{"formula": "glassy Al₂O₃-Ta₂O₅-SiO₂ (molar ratio 49.5:30.6:19.8)", "xc": "r2SCAN with HSE06's shift", "remark": "a learned potential made the glass", "calculated Tauc gap energy ET [eV]": 5.04, "n(633 nm)": 1.810}
{"formula": "glassy TiO₂-Nb₂O₅-SiO₂ (molar ratio 80.2:9.9:9.9)", "xc": "r2SCAN with HSE06's shift", "remark": "a learned potential made the glass", "calculated Tauc gap energy ET [eV]": 4.08, "n(633 nm)": 2.290}
{"formula": "amorphous Si66Al28Ca6 oxide", "xc": "r2SCAN with HSE06's shift", "remark": "a learned potential made the glass", "calculated Tauc gap energy ET [eV]": 6.83, "n(633 nm)": 1.499}
{"formula": "glassy La₂O₃-Ta₂O₅-Al₂O₃ (molar ratio 40:35:25)", "xc": "r2SCAN with HSE06's shift", "remark": "a learned potential made the glass", "calculated Tauc gap energy ET [eV]": 5.11, "n(633 nm)": 2.012}
{"formula": "glassy HfO₂-Al₂O₃-ZrO₂ (molar ratio 60.6:14.3:25.1)", "xc": "r2SCAN with HSE06's shift", "remark": "a learned potential made the glass", "calculated Tauc gap energy ET [eV]": 5.31, "n(633 nm)": 2.045}
{"formula": "glassy As₅₀Ge₂₀Se₃₀", "xc": "r2SCAN with HSE06's shift", "remark": "a learned potential made the glass; this method failed a lab check: Tauc gap, between like materials", "calculated Tauc gap energy ET [eV]": 1.00}
{"formula": "glassy Te₆₆Si₃₄", "xc": "r2SCAN with HSE06's shift", "remark": "a learned potential made the glass; this method failed a lab check: Tauc gap, between like materials", "calculated Tauc gap energy ET [eV]": 1.23}
{"formula": "glassy Al₂O₃-doped Ta₂O₅ (13 mol% Al₂O₃)", "xc": "r2SCAN with HSE06's shift", "remark": "a learned potential made the glass", "calculated Tauc gap energy ET [eV]": 4.72, "n(633 nm)": 2.036}
{"formula": "amorphous Ga24Sb18Se33Te25", "xc": "r2SCAN with HSE06's shift", "remark": "a learned potential made the glass; this method failed a lab check: Tauc gap, between like materials", "calculated Tauc gap energy ET [eV]": 1.21}
{"formula": "glassy ZnO/P₂O₅-doped SiO₂ (12.5 mol% ZnO and 4.2 mol% P₂O₅)", "xc": "r2SCAN with HSE06's shift", "remark": "a learned potential made the glass", "calculated Tauc gap energy ET [eV]": 6.05, "n(633 nm)": 1.490}
{"formula": "glassy Al₂O₃-HfO₂-TiO₂ (molar ratio 48.1:28.1:23.7)", "xc": "r2SCAN with HSE06's shift", "remark": "a learned potential made the glass", "calculated Tauc gap energy ET [eV]": 4.42, "n(633 nm)": 1.904}
{"formula": "glassy GeO₂-Ta₂O₅-TeO₂ (molar ratio 44.8:14.9:40.2)", "xc": "r2SCAN with HSE06's shift", "remark": "a learned potential made the glass", "calculated Tauc gap energy ET [eV]": 4.25, "n(633 nm)": 1.944}
{"formula": "amorphous In57Si28Zr15 oxide", "xc": "r2SCAN with HSE06's shift", "remark": "a learned potential made the glass", "calculated Tauc gap energy ET [eV]": 3.56, "n(633 nm)": 1.920}
{"formula": "glassy SiO₂-Ta₂O₅-HfO₂ (molar ratio 44.6:20.5:34.9)", "xc": "r2SCAN with HSE06's shift", "remark": "a learned potential made the glass", "calculated Tauc gap energy ET [eV]": 5.18, "n(633 nm)": 1.822}
{"formula": "glassy SrO/CaO-doped SiO₂ (12 mol% SrO and 8 mol% CaO)", "xc": "r2SCAN with HSE06's shift", "remark": "a learned potential made the glass", "calculated Tauc gap energy ET [eV]": 6.64, "n(633 nm)": 1.543}
{"formula": "glassy SiO₂-Bi₂O₃-PbO (molar ratio 46.7:19.8:33.5)", "xc": "r2SCAN with HSE06's shift", "remark": "a learned potential made the glass", "calculated Tauc gap energy ET [eV]": 3.83, "n(633 nm)": 2.031}